Simulation summary

Crystal & Case & Theory & Remark & IP (surface near the dopants) [eV] & Ionization energy at the surface far from the dopants [eV] & Electron affinity E$_{ea}$ of the film face nearer the dopant atoms [eV] & far-side electron affinity [eV] & Calculated band-gap energy (counting any surface states) [eV] \\
\hline
unsupported (001) nanosheet comprising 6 cationic layers of antipolar Pbca-HfO$_{2}$ & Miller indices referred to the 10.0 × 5.2 × 5.0 Å cell, unpassivated, 1 Ti_Hf per 52 Å² surface cell, dopants in the second cation layer & r2SCAN+rVV10 & not checked against measurements; the k-mesh can miss a band edge & 6.89 & 7.09 & 4.44 & 4.63 & 2.5 \\
Pca2_1 ZrO$_{2}$ (010) slab in vacuum (6 cation layers) & clean 2×1 slab, polar direction c, 1 V_O and 2 substitutional Y on Zr sites per 54 Å² cell, dopants in cation layer 2 (surface = 1) & r2SCAN+rVV10 & not checked against measurements; the doped film is only metastable; the k-mesh can miss a band edge & 7.99 & 7.67 & 4.30 & 3.99 & 3.7 \\